Computed values

| Compound | Space group | System | Theory | Superconducting temperature by isotropic Eliashberg theory [K] |
|---|---|---|---|---|
| Mg2ScO3 | Immm | - | isotropic Eliashberg theory in PBEsol | 0.0 |
| YCoGa3Ge | I4mm | - | isotropic Eliashberg theory in r2SCAN | 0.0 |
| BaPdCd2 | Cmcm | - | isotropic Eliashberg theory in r2SCAN | 0.1 |
| ζ-Ta4C3 | R-3m | - | isotropic Eliashberg theory in r2SCAN | 0.0 |
| Sc5SiSe5 | C2/m | - | isotropic Eliashberg theory in r2SCAN | 0.0 |
| CaZnGe2 | P-3m1 | spin-orbit: if heavy | isotropic Eliashberg theory in r2SCAN | 0.2 |
| ScZrN2 | R-3m | - | isotropic Eliashberg theory in r2SCAN | 4.3 |
| hcp Mg | P63/mmc | spin-orbit: if heavy | isotropic Eliashberg theory in r2SCAN | 0.0 |